Calculated properties

compound; case; method; remark; transition-state H–C distance (reacting atoms) [Å]; transition-state Hf–O distance (reacting atoms) [Å]; transition-state O–H distance (reacting atoms) [Å]; smallest of 5 reacting Hf–C interatomic distances at the saddle point [Å]; r_TS(Hf–C), longest of 5 reacting contacts [Å]
amorphous HfO2 surface bearing 6.7 OH groups per nm²; "reaction O-H* + HfCp(OMe)3 → O-Hf(OMe)3* + CpH (HfCp(OMe)3 = (cyclopentadienyl)trimethoxohafnium) at a full inhibitor layer of (dimethylamino)trimethylsilane (bound by SiMe3(NMe2) + H* → SiC3H9* + C2H7N; 2.5 per nm²), less one molecule per cell,, slab cell with a surface area of 1.19 nm²"; r2SCAN+rVV10; one patch of a glass that a learned potential made; 1.37; 2.04; 1.27; 2.84; 3.91